Computed values

bare Cu(111) surface, reaction [C4H9O3P]H* + Hf(NEtMe)4 → [C4H9O3P]Hf(NEtMe)3* + HNEtMe (Hf(NEtMe)4 = tetrakis(ethylmethylamido)hafnium) at a full inhibitor layer of butylphosphonic acid (bound by BuPO3H2 → PC4H10O3* + ½ H2; 5.4 per nm²), less one molecule per cell,, simulation cell cross-section 1.48 nm²
functional: r2SCAN+rVV10
remark: not checked against measurements; a chelated product may be lower; a product has no bond to the surface, and might desorb; the reference layer relaxed to a lower form
reaction energy (from the separated reactants to the adsorbed products): -0.18 eV

gaseous SF6, name: sulfur hexafluoride
functional: r2SCAN-D4//ωB97X-D3(BJ)
remark: this method's mean absolute error is over its lab check's limit
adiabatic electron affinity: 1.74 eV

cubic AlP, Si_P center
functional: HSE
remark: not checked against measurements
zero phonon line (electron capture at charge 0): 1.54 eV
relaxation energy (electron capture at charge 0): 0.40 eV
mean phonon energy (electron capture at charge 0): 46 meV
lower bound on the Huang Rhys factor (electron capture at charge 0): 8.7
classical barrier to nonradiative capture (electron capture at charge 0): 0.82 eV
emission peak if radiative (electron capture at charge 0): 1.14 eV

adlayer of tmeda on Co/Si-terminated CoSi(100), 1.56 nm² cell, tmeda: tetramethylethylenediamine
functional: RPBE//rev-vdW-DF2
remark: not checked against measurements; lies above a mixture of thinner and denser layers in rev-vdW-DF2
mean adsorption energy per adsorbate (negative if bound) (1.9 per nm²): 0.19 eV